Simulation summary

[HSE06 hybrid DFT] intermetallic MnFe₃Co, thin film exposing the (010) face, ~8 Å thick, indexed on the ordered crystal's axes, outermost Mn replaced by Pd: magnetization M = 2.55 μB per atom
[BLYP] intermetallic Ni₄Au [C2/m]: magnetization M = 0.43 μB per atom
[r2SCAN+rVV10] ilmenite-type sodium manganese trichloride, (10-11) slab, d_slab = 5.4 Å: magnetization M = 1.00 μB per atom
[r2SCAN meta-GGA] intermetallic Co₄Pt₃Pd₂Ni [P4/mmm]: magnetization M = 1.09 μB per atom
[DFT-LDA] MnFe4PtNi2 [Cm], (010) surface, 4.1 Å film: magnetization M = 2.09 μB per atom
[PBEsol+U] trirutile Ta₂VO₆, (1 0 0) slab, d_slab = 9.5 Å (remark: not the ground state): magnetization M = 0.33 μB per atom
[r2SCAN meta-GGA] MnCo2Ni4Pt [Fmm2]: magnetization M = 1.34 μB per atom
[r2SCAN meta-GGA] intermetallic TaMnPt₂ [I4/mmm], (1 0 0) slab, d_slab = 7.7 Å: magnetization M = 0.91 μB per atom
[vdW-DF2] NaFeO₆I [P312], (11-20) slab, d_slab = 10.0 Å: magnetization M = 0.22 μB per atom
[HSE06 hybrid DFT] molybdenum vanadium oxide Mo₂VO₆ [P4₂/mnm], (0 0 1) slab, d_slab = 12.5 Å (remark: doubtful: the cell's symmetry or starting geometry may have kept it from a lower structure): magnetization M = 0.19 μB per atom
[HISS] intermetallic NiAgCu₄ [P-3m1]: magnetization M = 0.16 μB per atom
[HSE06 hybrid DFT] intermetallic CoPd₄Al₅ [P4/mmm]: magnetization M = 0.15 μB per atom
[HSE06+D3(BJ)] NbVMo₂Se₆Te₂ [Imm2]: magnetization M = 0.17 μB per atom
[DFT (PBEsol)] Cs2NaTiBr6, (110) film, about 8 Å thick, with Cl for the outermost Br: magnetization M = 0.10 μB per atom
[r2SCAN meta-GGA] RaMnSbF [P4/nmm], (1 0 0) slab, d_slab = 9.0 Å (remark: not the ground state): magnetization M = 0.84 μB per atom
[HSE12s] intermetallic Ni₅Cu [P4/mmm], (1 1 0) slab, d_slab = 3.5 Å (remark: doubtful: the cells may be in different spin or electronic states, so their differences needn't come from the stated change): magnetization M = 0.84 μB per atom
[HSE06 hybrid DFT] intermetallic MnCo₅Zn₂ [I4/mmm], (1 0 0) slab, d_slab = 8.0 Å: magnetization M = 1.66 μB per atom
[HSE06 hybrid DFT] manganese platinum selenide MnPtSe₄ [C2/m] (remark: not the ground state): magnetization M = 0.52 μB per atom
[HSEsol] Ta2CrS6 [C2/m], sheet, 2 layers: magnetization M = 0.31 μB per atom
[r2SCAN meta-GGA] intermetallic Co₂AgCu [R3m], (11-20) slab, d_slab = 5.2 Å: magnetization M = 0.97 μB per atom
[rVV10] Sb₂CrS₆ [C2/m], 2D slab, layer number N = 1: magnetization M = 0.22 μB per atom
[optB88-vdW] intermetallic FeCo₈Ni₃ [P-31m], (10-10) slab, d_slab = 11.1 Å: magnetization M = 1.48 μB per atom
[HISS] rubidium silver vanadium selenide Rb₂AgVSe₄ [Fddd], (1 0 0) slab, d_slab = 4.4 Å: magnetization M = 0.25 μB per atom
[LDA+SOC] intermetallic Sc₃CoIn₂ [P4/mmm]: magnetization M = 0.04 μB per atom
[r2SCAN meta-GGA] CoPt2Ni3 [P3m1]: magnetization M = 0.81 μB per atom
[DFT (PBEsol)] copper zirconium fluoride Cu₂ZrF₈ [I422], (1 0 1) slab, d_slab = 4.7 Å: magnetization M = 0.18 μB per atom
[DFT (PBEsol)] intermetallic UPdSn [P6₃/mmc], (10-10) slab, d_slab = 12.8 Å: magnetization M = 0.92 μB per atom
[DFT (PBEsol)] intermetallic TiIr₂RhAl₄ [R-3m], (11-20) slab, d_slab = 10.7 Å (remark: not the ground state): magnetization M = 0.05 μB per atom
[AM05] intermetallic MgMnPd₆ [I4mm], (1 0 0) slab, d_slab = 5.8 Å: magnetization M = 0.59 μB per atom
[r2SCAN+rVV10] RhCoRu2Ni2 [Cm]: magnetization M = 0.78 μB per atom
[DFT (PBEsol)] TlNiO₃ (thallium nickelate) [Pnma], (1 0 0) slab, d_slab = 5.3 Å: magnetization M = 0.17 μB per atom
[r2SCAN+rVV10] rubidium sodium nickel fluoride Rb₂NaNiF₆ [Fm-3m], (1 1 0) slab, d_slab = 5.9 Å: magnetization M = 0.10 μB per atom